DFT results

r²SCAN run on underdense amorphous InGaZnO4 of density 4.75 g/cm³, Ga atom (bonded to 4 O; 3.38 Å from the defect) at interstitial H (charge +1; as a hydroxyl; nearest metals Ga at 2.4 Å, Zn at 2.6 Å, Ga at 3.2 Å, In at 3.2 Å and Ga at 3.4 Å) (remark: not checked against measurements; a learned potential made the glass; includes a lasting rearrangement of the glass; without the cell's charged background, about 0.2 eV higher per unit of positive charge; with the core hole its sign may differ) finished: initial-state Ga 1s binding energy relative to the average for gallium in the defect-free film = -0.09 eV, initial-state Ga 1s core-level binding energy shift relative to the same atom in the defect-free structure = -0.06 eV
r2SCAN with semicore states run on amorphous oxide with a metal composition of In:Ga:Zn = 5:1:6, O atom (bonded to 2 In, 1 Ga and 1 Zn at 1.89 to 2.48 Å), defect-free, quenched sample 4 (remark: such values missed their lab check; a learned potential made the glass) finished: ¹⁷O QCC (C_Q) = -2.78 MHz